Simulation summary

[HSE06 hybrid DFT] N vacancy in the near-interface region of Si₃N₄ on polar-face Al₀.₂₅Ga₀.₇₅N, 1.5 Å into the amorphous Si3N4 from interface 1, the metal face, (0001), of Al0.25Ga0.75N against Si3N4, at a site bonded to 1 Ga + 2 Si (remark: one site in one model; a metastable level; the defect moves or rebonds away from this site; not converged with the cell's size; this method missed its lab check): transition level above valence band of Al0.25Ga0.75N (+1/0) = 2.75 eV, transition level below conduction band of Al0.25Ga0.75N (+1/0) = 0.97 eV, transition level above valence band of amorphous Si3N4 (+1/0) = 2.08 eV, transition level below conduction band of amorphous Si3N4 (+1/0) = 2.37 eV, transition level above valence band of Al0.25Ga0.75N (0/-1) = 2.20 eV, transition level below conduction band of Al0.25Ga0.75N (0/-1) = 1.52 eV
[TASK] an Al vacancy near the interface of Al2O3 on Al0.25Ga0.75N(0001), 4.1 Å into the Al0.25Ga0.75N from interface 2, the N face, (000-1), of Al0.25Ga0.75N against Al2O3, at a site bonded to 4 N (remark: one site in one model; one charge is only metastable; the defect moves or rebonds away from this site; not converged with the cell's size; the same calculation in HSE06 missed its lab check): transition level above valence band of Al0.25Ga0.75N (+4/+3) = -0.22 eV
[HSE06 hybrid DFT] a Ga vacancy near the interface of SiO2 on the polar faces of Al0.25Ga0.75N, 5.8 Å into the Al0.25Ga0.75N from interface 1, the metal face, (0001), of Al0.25Ga0.75N against SiO2, at a site bonded to 4 N (remark: one site in one model; the defect moves or rebonds away from this site; not converged with the cell's size; a broken-symmetry spin state; this method missed its lab check): transition level above valence band of Al0.25Ga0.75N (+2/0) = 1.04 eV, transition level below conduction band of Al0.25Ga0.75N (+2/0) = 2.68 eV, transition level above valence band of amorphous SiO2 (+2/0) = 1.93 eV, transition level below conduction band of amorphous SiO2 (+2/0) = 5.54 eV